{"compound": "Ge(001)-(2×1) with all other surface sites capped by H", "system": "reaction Ga(CH3)2* + H* → GaCH3* + CH4(g) (elimination from an adsorbed fragment; the group's CH3 leaves with the other site's H) at the two atoms of one dimer (Ge-Ga(CH3)2 and Ge-H), 2.56 nm² surface cell", "method": "ωB97M-V//r2SCAN+rVV10", "remark": "not checked against measurements", "activation barrier [eV]": 2.08, "reverse barrier (from the adsorbed products) [eV]": 1.41}
{"compound": "am-SiO2 with 4.1 F per nm² of surface", "system": "ligand transfer F* + CCl4 → Cl* + CFCl3, which hands Cl to a top Si atom (originally bonded to 3 O and 1 F), 1.45 nm² surface cell", "method": "HSE06-D3(BJ)//r2SCAN+rVV10 with a ωB97M-V cluster correction", "remark": "r2SCAN+rVV10 missed its lab check on barriers; a higher saddle may lie on the way; one patch of a glass that a learned potential made; the saddle covers only part of the step; the saddle may be that of another motion; the surface is metastable, as it has a lower form", "activation barrier (from the adsorbed state) [eV]": 2.50, "transition-state energy (relative to the separated reactants) [eV]": 1.94, "reverse barrier (from the adsorbed products) [eV]": 1.83, "overall barrier (largest rise from any state to a later one, desorption included) [eV]": 2.50}